* hydroxylated α-Al2O3(0001), with 15.3 bridging OH per nm², reaction O-H* + HfCl4 → O-HfCl3* + HCl (first ligand exchange), 1.37 nm² cell: rev-vdW-DF2//r²SCAN+rVV10 (remark: r2SCAN+rVV10 missed its lab check on barriers; other bonds change too) reverse barrier (from the adsorbed products) 0.88 eV
* near-interface Si dangling bond with three N back-bonds at Si3N4 on both polar faces of GaN, 5.1 Å into the amorphous Si3N4 from interface 2, the N face, (000-1), of GaN against Si3N4, total charge 0, reaction: Si• + HF → Si-F + H: LC-ωPBE (remark: one path at one site in one model; a higher saddle may be missing; more than one step, with one saddle converged; not checked against measurements) reverse barrier 0.82 eV
* V_O defect in the interface region of a-ZrO2 on a-Al2O3, 0.1 Å into the amorphous Al2O3 from interface 1, total charge +1, reaction: H in the O vacancy → the vacancy + H on a nearby anion: HSE06 (remark: one path at one site in one model; an end point may not be fully relaxed; not checked against measurements) reverse barrier 0.66 eV
* F-terminated Si(111) with one F per top-layer Si atom, etch step (*Si)2SiF2 + HF(g) → (*Si)SiF3 + *SiH (HF breaking the Si-Si back bond; once the site has reacted with 1 F2), 1.15 nm² slab cell: HSE06-D3(BJ)//r²SCAN+rVV10 (remark: r2SCAN+rVV10 missed its lab check on barriers; an adsorbed atom starts beneath the surface; other bonds change too) reverse barrier 2.21 eV
* an N dangling bond (backed by three Ga) near the interface of Al2SiO5 on GaN(0001), 1.1 Å into the GaN from interface 2, the N face, (000-1), of GaN against Al2SiO5, total charge 0, reaction: N• + H2 → N-H + H: HSE06 (remark: one path at one site in one model; the released atom ends up bonded, not free; a doubtful saddle; no saddle lies above both ends; not checked against measurements) reverse barrier 0.97 eV
* ordinary oxygen site in the vicinity of the interface of amorphous Al2O3 on amorphous InGa3Zn2O8, 0.4 Å into the amorphous Al2O3 from interface 2, total charge +1, reaction: O-H → H on another O, sought towards the channel's middle: r²SCAN (remark: one path at one site in one model; not checked against measurements) reverse barrier 0.90 eV
* otherwise H-covered 4H-SiC(000-1) with bilayer steps, reaction C3H8(g) → CH(CH3)2* + H* (dissociative adsorption) at two neighbouring atoms of a step's edge (bare Si and bare Si), 2.62 nm² cell: HSE06-D3(BJ)//r²SCAN+rVV10 (remark: r2SCAN+rVV10 missed its lab check on barriers; a spin crossing wasn't calculated) reverse barrier 3.20 eV
* α-quartz SiO2(0001) slab at a geminal hydroxyl coverage of 9.7 OH/nm², etch step (*O)SiF3 + PF5(g) → *OPF4 + SiF4(g) (PF5 breaking the last Si-O back bond; once the site has reacted with 1 HF), A_cell = 1.44 nm²: r²SCAN+rVV10 (remark: this method missed its lab check on barriers; other bonds change too; the saddle covers only part of the step) reverse barrier (from the adsorbed products) 1.09 eV
* Si dangling bond (Si₂Ge back-bonds) near the interface of HfO2/SiO2 with Si0.75Ge0.25(001) strained to the Si lattice, 0.4 Å into the Si0.75Ge0.25 from interface 1, the upper (001) face of Si0.75Ge0.25 against SiO2, total charge +1, reaction: Si-H → bare Si + H in a nearby bond: HISS (remark: one path at one site in one model; the products have a lower arrangement; the same calculation in HSE06 missed its lab check) reverse barrier 0.75 eV
* threefold-coordinated Si atom with one dangling bond and three C neighbours, near the interface between Al2O3 and 4H-SiC(0001), 0.8 Å into the 4H-SiC from interface 1, the Si face, (0001), of 4H-SiC against Al2O3, total charge 0, reaction: Si• + H2O → Si-OH + H: HISS (remark: one path at one site in one model; an end point may not be fully relaxed; more than one step, with one saddle converged; the path dips below its end; not checked against measurements) reverse barrier 0.95 eV
* an N dangling bond (backed by three Ga) near the interface of SiO2 on GaN(1-100), 0.8 Å into the GaN from interface 1, total charge 0, reaction: N• + H2 → N-H + H: r²SCAN (remark: one path at one site in one model; the products have a lower arrangement; not checked against measurements) reverse barrier 0.45 eV, reaction energy (final less initial state) -0.38 eV
* an O vacancy near the interface of amorphous Al2O3 on amorphous InGaZn4O7, 6.4 Å into the amorphous InGaZn4O7 from interface 1, total charge +2, reaction: H in the O vacancy + H on a nearby anion → the vacancy + H2: HSE06 (remark: one path at one site in one model; the end is hardly a minimum; the products have a lower arrangement; not checked against measurements) reverse barrier 0.01 eV, reaction energy (final less initial state) 1.21 eV
* near-interface Si dangling bond with three O back-bonds at SiO2/Si-strained Si0.75Ge0.25(001), 3.6 Å into the amorphous SiO2 from interface 2, total charge 0, reaction: Si-F + H2O → Si-OH + HF: HISS (remark: one path at one site in one model; the products have a lower arrangement; not checked against measurements) reverse barrier 0.71 eV, reaction energy (final less initial state) 0.69 eV
* V_O defect in the interface region of a-ZrO2 on a-SiO2, 5.6 Å into the amorphous ZrO2 from interface 1, total charge +1, reaction: H in the O vacancy → the vacancy + H on a nearby anion: HSE06 (remark: one path at one site in one model; the products have a lower arrangement; not checked against measurements) reverse barrier 0.17 eV, reaction energy (final less initial state) 2.48 eV
* As dangling bond with one As, one Ga and one In back-bond near the Al2O3/As-terminated In0.5Ga0.5As(001) interface, 1.4 Å into the In0.5Ga0.5As from interface 2, the lower As-terminated (001) face of In0.5Ga0.5As against Al2O3, total charge +1, reaction: As-H + H in a bond of the channel → bare As + H2: r²SCAN (remark: one path at one site in one model; the bonds that change differ from those named; more than one step, with one saddle converged; the products have a lower arrangement; not checked against measurements) reverse barrier 0.91 eV
* V_O defect in the interface region of a-SiO2 on a-InGaZnO4, 3.1 Å into the amorphous InGaZnO4 from interface 2, total charge +1, reaction: H in the O vacancy → the vacancy + H on a nearby anion: HISS (remark: one path at one site in one model; the products have a lower arrangement; not checked against measurements) reverse barrier 0.69 eV, reaction energy (final less initial state) 0.51 eV
* an O vacancy near the interface of amorphous Al2O3 on amorphous InGaZnO4, 2.0 Å into the amorphous Al2O3 from interface 1, total charge +1, reaction: H in the O vacancy → the vacancy + H on a nearby anion: HSE06 (remark: one path at one site in one model; the products have a lower arrangement; not checked against measurements) reverse barrier 0.98 eV, reaction energy (final less initial state) 1.28 eV
* Si dangling bond (backed by three Si) near the interface of HfO2/SiO2 on Si(001) (model 2), 0.6 Å into the Si from interface 1, the upper (001) face of Si against SiO2, total charge 0, reaction: Si• + H2 → Si-H + H: r²SCAN+rVV10 (remark: one path at one site in one model; the end is hardly a minimum; the products have a lower arrangement; the same calculation in HSE06 missed its lab check) reverse barrier 0.01 eV, reaction energy (final less initial state) 1.15 eV
* near-interface Ge dangling-bond defect backed by one Ge and two O in GeO2 on Ge(001) (model 2), 1.1 Å into the amorphous GeO2 from interface 1, total charge 0, reaction: Ge• + H2 → Ge-H + H: r²SCAN+rVV10 (remark: one path at one site in one model; the products have a lower arrangement; not checked against measurements) reverse barrier 0.04 eV, reaction energy (final less initial state) 1.28 eV
* chlorinated rutile TiO2(110) surface with 2.6 terminal and 2.6 bridging Cl atoms per nm², etch step *TiCl + HCl(g) → *TiCl-Cl + H (on 1 O) (HCl splitting its H-Cl bond), 1.15 nm² slab cell: RPBE//r²SCAN+rVV10 (remark: not checked against measurements; a higher saddle may lie on the way; includes the strain of a crowded layer; other bonds change too; sensitive to the slab's thickness; the product isn't quite the equation's; the saddle covers only a later part of the step; the saddle covers only part of the step) reverse barrier 0.37 eV
* AlN(0001), with three F for every four top Al atoms, etch step *AlF + *N + HF(g) + H2O(g) → *AlF-F + *N-H + H2O(g) (HF splitting its H-F bond over AlF and N, with H2O as the proton's relay), 1.00 nm² cell, site where one nitrogen atom initially has bonds of 1.91, 1.93, 1.94 and 1.95 Å to aluminum: r²SCAN+rVV10 (remark: not checked against measurements; a higher saddle may lie on the way; a lower path may exist; other bonds change too; the polar slab has an unscreened field; the product isn't quite the equation's; the saddle covers only a later part of the step; the saddle covers only part of the step) reverse barrier (from the adsorbed products) 1.84 eV
* otherwise clean silicon (001) surface with (2×1) terraces separated by rebonded SB steps, reaction H* + H* → H2(g) (recombinative desorption) at the two atoms of the upper terrace's last dimer (Si-H and Ge-H), in-plane supercell area 4.73 nm²: rev-vdW-DF2//r²SCAN+rVV10 (remark: r2SCAN+rVV10 missed its lab check on barriers; a structure isn't fully relaxed; its electronic state is in doubt; the steps were kept buckled, though a level form with spins is lower in some methods) reverse barrier (from the adsorbed products) 0.54 eV
* (0001)-oriented β-Si3N4 capped with F and NH at respective areal densities of 6.0 and 6.0 per nm², etch step (*N)2SiF2 + HF(g) → (*N)SiF3 + *NH (HF breaking the Si-N back bond; once the site has reacted with 1 HF; the site also has a dative bond to *NH2), A_cell = 1.50 nm²: r²SCAN+rVV10 (remark: this method missed its lab check on barriers; other bonds change too) reverse barrier 2.23 eV
* regular zinc-oxygen bond near the interface of amorphous HfO2 on amorphous InGaZnO4, 0.4 Å into the amorphous HfO2 from interface 1, total charge 0, reaction: Zn-O + H2 → Zn-H + H-O: HISS (remark: one path at one site in one model; the products have a lower arrangement; not checked against measurements) reverse barrier 0.48 eV